Simulation summary

Mo<sub>4</sub>VSi<sub>3</sub> (No. 140) | r2SCAN meta-GGA | shear modulus: 134 GPa | Young's modulus: 340 GPa | Poisson ratio: 0.27 | density: 7.76 g/cm³ | hydrostatic bulk modulus: 250 GPa | universal anisotropy index: 0.03
Pt<sub>4</sub>BaAs<sub>6</sub> (No. 15) | r2SCAN meta-GGA | shear modulus: 62.0 GPa | Young's modulus: 159 GPa | Poisson ratio: 0.29 | density: 10.3 g/cm³ | hydrostatic bulk modulus: 124 GPa | universal anisotropy index: 0.62